According to r²SCAN+D3(BJ)-ATM, a neutral Te vacancy (site 3 of 4) in Zn2SeTe (space group P3m1) (48-atom cell) has a theoretical maximum gap around the Fermi energy of 0.869 eV and a theoretical electronic gap between occupied and empty levels of 0.869 eV. In the lab, undoped ZnSe0.5Te0.5 (alloy, F-43m) shows a band gap of 2.3 eV.
At the r²SCAN+D3(BJ) level, VMoSe3Te (space group Imm2) shows a mean density of states in a window of roughly ±0.4 eV centred on EF of 0.322 states/eV per atom, a spin polarization near the Fermi level of 3.97 % and a maximum site-projected spin moment of 1.177 μ_B.
According to DFT (PBEsol), the point defect Ba_Sr in SrPdZnGa (space group R3m) (1-in-8 replacement) has a substitutional energy of 0.1 eV.
At the SCAN+rVV10 level, the neutral point defect V_O (next to 1 Nb and 1 Ta) in K4Ta3NbO12 (space group Im-3m) (40 atoms/cell) (remark: doubtful: the moment doesn't fit the electron count, so bands are partly filled on this k-mesh) shows a total magnetization of the cell of 1.313 μ_B and a maximum site-projected spin moment of 0.224 μ_B.
At the r2SCAN meta-GGA level, the Rh6CoPt2(100) surface (space group C2/m) (t_film = 5.4 Å) shows a mean density of states in a window of roughly ±0.2 eV centred on EF of 1.125 states/eV per atom, a spin polarization near the Fermi level of -24.36 % and a maximum site-projected spin moment of 2.382 μ_B.
According to PET-OMat-S (machine-learned potential), the PdAuAg4(100) surface (space group C2/m) (t_film = 8.5 Å) has a surface energy per unit area of 0.9 J/m^2.
At the DFT-LDA level, MgV4AlC2 (space group P-6m2) (remark: doubtful: it includes the strain energy of another functional's geometry) shows a heat of formation of -0.4 eV atom⁻¹.
According to MACE-MPA-0 (machine-learned potential), Y2Co3Rh (space group R-3m) (remark: not the ground state) has a bulk elastic modulus of 111 GPa.